First-principles data

adlayer of atomic Si on Si-terminated C49-TiSi2(021) (axes a < c < b), 1.36 nm² cell by r2SCAN+rVV10//rev-vdW-DF2 (remark: not checked against measurements; lies above a mixture of thinner and denser layers in rev-vdW-DF2) → average formation energy per adsorbed species at 5.9 per square nanometre, relative to SiH4 and H2 in the gas phase -0.25 eV, average formation energy per adsorbed species at 7.4 per square nanometre, relative to SiH4 and H2 in the gas phase -0.18 eV, average formation energy per adsorbed species at 9.6 per square nanometre, relative to SiH4 and H2 in the gas phase -0.14 eV, average formation energy per adsorbed species at 11.1 per square nanometre, relative to SiH4 and H2 in the gas phase -0.12 eV
CHC(ads) on Mo(321), 1.11 nm² cell by rev-vdW-DF2 → average formation energy per adsorbed species at 0.9 per square nanometre, relative to CH4 and H2 in the gas phase 1.12 eV, average formation energy per adsorbed species at 2.7 per square nanometre, relative to CH4 and H2 in the gas phase 0.98 eV, average formation energy per adsorbed species at 3.6 per square nanometre, relative to CH4 and H2 in the gas phase 1.02 eV, average formation energy per adsorbed species at 4.5 per square nanometre, relative to CH4 and H2 in the gas phase 1.03 eV, average formation energy per adsorbed species at 5.4 per square nanometre, relative to CH4 and H2 in the gas phase 1.06 eV, average formation energy per adsorbed species at 7.2 per square nanometre, relative to CH4 and H2 in the gas phase 1.49 eV
NH(ads) on Ru(10-11), 0.93 nm² cell by RPBE//rev-vdW-DF2 (remark: the surface itself rearranges; a forced packing, past saturation) → average formation energy per adsorbed species at 16.2 per square nanometre, relative to NH3 and H2 in the gas phase 0.97 eV